formula & symmetry & case & method & remark & result \\
\hline
HfZrO$_4$ & Pc & Ta$_\text{Hf}$, polar orthorhombic phase, Hf and Zr in alternate (001) planes, charge -1, spin 1, about C1 symmetry, nucleus: O with 1 Hf at 2.09 Å, 1 Zr at 2.10 Å and 1 Ta at 2.11 Å, 2.11 Å from the atom with the most spin & PBEsol on HSE06 geometries & - & isotropic ¹⁷O HFCC 3.42 MHz; A$_{dip}$(¹⁷O) (A∥ = A$_{iso}$ + 2A_dip) 0.81 MHz; oxygen-17 quadrupole coupling constant (QCC) 1.81 MHz; local spin population from Voronoi analysis 0.056 electrons \\
w-AlN & - & O$_\text{N}$–Ti$_\text{Al}$ complex, charge +1, spin 1/2, about Cs symmetry, nucleus: O with 3 Al at 1.90 to 1.93 Å and 1 Ti at 2.10 Å, part of the defect, 2.1 Å from the atom with the most spin & HSE06 & - & isotropic ¹⁷O HFCC -0.23 MHz; A$_{dip}$(¹⁷O) (A∥ = A$_{iso}$ + 2A_dip) -3.37 MHz; oxygen-17 quadrupole coupling constant (QCC) 1.31 MHz; quadrupolar asymmetry parameter η$_Q$ 0.74; local spin population from Voronoi analysis 0.032 electrons; PAW-sphere p spin population of the atom 0.006 electrons \\
tetragonal GeO$_2$ & - & v$_\text{O}$–v$_\text{O}$ complex, charge +1, spin 1/2, about C2h symmetry, nucleus: O with 3 Ge at 1.88 to 1.93 Å, 1.93 Å from the atom with the most spin, mean of 2 alike & r2SCAN on HSE06 geometries & in a test radical the isotropic part was over 25% off the all-electron value & isotropic ¹⁷O HFCC -2.05 MHz; A$_{dip}$(¹⁷O) (A∥ = A$_{iso}$ + 2A_dip) -0.58 MHz \\
beta-Ga$_2$O$_3$ & C2/m & Fe$_\text{Ga}$–In$_\text{Ga}$ complex, charge 0, spin 5/2, on the Ga site with 6 O at a mean 2.00 Å and the Ga site with 6 O at a mean 2.00 Å, about C1 symmetry, nucleus: O with 3 Ga at 1.86 to 2.09 Å and 1 Fe at 2.07 Å, 2.07 Å from the atom with the most spin & r2SCAN on HSE06 geometries & in a test radical the isotropic part was over 25% off the all-electron value & isotropic ¹⁷O HFCC -11.3 MHz; A$_{dip}$(¹⁷O) (A∥ = A$_{iso}$ + 2A_dip) -3.14 MHz \\
monoclinic ZrO$_2$ & - & Au$_\text{Zr}$, charge +2, spin 1/2, about C1 symmetry, nucleus: O with 4 Zr at 2.16 to 2.28 Å, 2.54 Å from the atom with the most spin & HSE06 & - & isotropic ¹⁷O HFCC -6.62 MHz; A$_{dip}$(¹⁷O) (A∥ = A$_{iso}$ + 2A_dip) -5.13 MHz; oxygen-17 quadrupole coupling constant (QCC) -0.62 MHz; quadrupolar asymmetry parameter η$_Q$ 0.79; local spin population from Voronoi analysis 0.027 electrons; s contribution to the site's PAW-sphere spin magnetisation 0.001 electrons \\
orthorhombic HfO$_2$ & Pca2$_1$ & Ti$_\text{Hf}$–Zr$_\text{Hf}$ complex, charge -2, spin 1, about C1 symmetry, nucleus: O with 3 Hf at 2.11 to 2.17 Å and 1 Ti at 2.19 Å, 2.19 Å from the atom with the most spin & PBEsol on HSE06 geometries & the electron may be partly the host's own & isotropic ¹⁷O HFCC 2.33 MHz; A$_{dip}$(¹⁷O) (A∥ = A$_{iso}$ + 2A_dip) 0.66 MHz; oxygen-17 quadrupole coupling constant (QCC) -1.13 MHz; local spin population from Voronoi analysis 0.031 electrons \\
cubic Y$_2$O$_3$ & - & Ni$_\text{Y}$, charge -2, spin 1/2, on the Y site with 6 O at a mean 2.28 Å, about C1 symmetry, nucleus: O with 1 Ni at 2.01 Å and 3 Y at 2.21 to 2.31 Å, 2.01 Å from the atom with the most spin & r2SCAN on HSE06 geometries & in a test radical the isotropic part was over 25% off the all-electron value & isotropic ¹⁷O HFCC -0.05 MHz; A$_{dip}$(¹⁷O) (A∥ = A$_{iso}$ + 2A_dip) -4.11 MHz \\
rutile TiO2 & P42/mnm & Y on Ti's site, charge 0, spin 1/2, about C1 symmetry, nucleus: O with 2 Ti at 1.89 to 1.90 Å and 1 Y at 2.18 Å, 2.67 Å from the atom with the most spin & DD-PBE0 on HSE06 geometries & - & isotropic ¹⁷O HFCC -3.93 MHz; A$_{dip}$(¹⁷O) (A∥ = A$_{iso}$ + 2A_dip) -5.35 MHz; oxygen-17 quadrupole coupling constant (QCC) -1.48 MHz; local spin population from Voronoi analysis 0.030 electrons \\
α-Al$_2$O$_3$ & R$\bar{3}$c & Ca$_\text{Al}$–Zr$_\text{Al}$ complex, charge +1, spin 1/2, about C1 symmetry, nucleus: O with 3 Al at 1.86 to 1.93 Å, 1 O at 2.12 Å and 1 Ca at 2.13 Å, 2.12 Å from the atom with the most spin & HSE06 & - & isotropic ¹⁷O HFCC -70.6 MHz; A$_{dip}$(¹⁷O) (A∥ = A$_{iso}$ + 2A_dip) -71.8 MHz; oxygen-17 quadrupole coupling constant (QCC) -6.60 MHz; quadrupolar asymmetry parameter η$_Q$ 0.26; local spin population from Voronoi analysis 0.428 electrons; s contribution to the site's PAW-sphere spin magnetisation 0.011 electrons \\
cubic MgO & Fm$\bar{3}$m & Sc$_\text{Mg}$–Sc$_\text{Mg}$ complex, charge +1, spin 1/2, about D2h symmetry, nucleus: O with 4 Mg at 2.06 to 2.16 Å and 2 Sc at 2.15 to 2.16 Å, 2.15 Å from the atom with the most spin, mean of 2 alike & PBEsol on HSE06 geometries & - & isotropic ¹⁷O HFCC 3.83 MHz; A$_{dip}$(¹⁷O) (A∥ = A$_{iso}$ + 2A_dip) -3.81 MHz; local spin population from Voronoi analysis 0.048 electrons \\
quartz (SiO$_2$) & P3$_2$21 & N$_\text{O}$–Li$_\text{i}$ complex, charge -1, spin 1/2, about C1 symmetry, nucleus: O with 2 Si at 1.60 to 1.66 Å, 1.66 Å from the atom with the most spin & r2SCAN on HSE06 geometries & this charge is never the stable one; in a test radical the isotropic part was over 25% off the all-electron value & isotropic ¹⁷O HFCC -77.5 MHz; A$_{dip}$(¹⁷O) (A∥ = A$_{iso}$ + 2A_dip) -3.26 MHz \\
monoclinic InGaZnO$_4$ & P2/m & Sn$_\text{Ga}$–Zn$_\text{Ga}$ complex, Ga and Zn ordered in rows, charge +1, spin 1/2, about C1 symmetry, nucleus: O with 2 Ga at 1.90 to 2.15 Å and 2 Zn at 1.97 to 2.02 Å, 2.65 Å from the atom with the most spin & r2SCAN on HSE06 geometries & in a test radical the isotropic part was over 25% off the all-electron value & isotropic ¹⁷O HFCC -7.70 MHz; A$_{dip}$(¹⁷O) (A∥ = A$_{iso}$ + 2A_dip) -8.79 MHz \\
rutile SnO$_2$ & P4$_2$/mnm & Tc$_\text{Sn}$, charge 0, spin 3/2, about D2h symmetry, nucleus: O with 3 Sn at 2.06 Å, 4.26 Å from the atom with the most spin, mean of 8 alike & r2SCAN on HSE06 geometries & in a test radical the isotropic part was over 25% off the all-electron value & isotropic ¹⁷O HFCC -0.72 MHz; A$_{dip}$(¹⁷O) (A∥ = A$_{iso}$ + 2A_dip) -0.22 MHz \\
HfSiO4 & I41/amd & Al on Si's site next to Al on Si's site, charge -1, spin 1/2, about Cs symmetry, nucleus: O with 1 Al at 1.81 Å and 2 Hf at 2.19 to 2.33 Å, with the most spin & PBEsol on HSE06 geometries & this charge is never the stable one & isotropic ¹⁷O HFCC -16.8 MHz; A$_{dip}$(¹⁷O) (A∥ = A$_{iso}$ + 2A_dip) -67.0 MHz; oxygen-17 quadrupole coupling constant (QCC) -6.46 MHz; local spin population from Voronoi analysis 0.458 electrons \\